First-principles data

| Compound | Symmetry | Theory | Remark | Highest zone-center phonon [cm-1] |
|---|---|---|---|---|
| disodium sulfite (Na₂SO₃) | P-3, trigonal | r²SCAN | without LO-TO splitting | 979 |
| Ba2 Fr1 Nb3 O10 | P4/mmm, tetragonal | r²SCAN | has imaginary modes; without LO-TO splitting | 949 |
| Al1 Ca3 N3 | P2₁/c, monoclinic | r²SCAN | without LO-TO splitting | 705 |
| calcium orthosilicate (Ca₂SiO₄) | P2₁/m, monoclinic | r²SCAN | has imaginary modes; without LO-TO splitting | 975 |
| Ba7 Nb4 O21 Ti2 | R-3m, rhombohedral | r²SCAN | without LO-TO splitting | 852 |
| Ca1 N4 P2 | Cc, monoclinic | r²SCAN | without LO-TO splitting | 1232 |
| orthorhombic germanium(II) sulfide | Pnma, orthorhombic | r2SCAN+rVV10 | without LO-TO splitting | 338 |
| Ba1 O8 Si2 U1 | Cmcm, orthorhombic | r²SCAN | has imaginary modes; without LO-TO splitting | 1208 |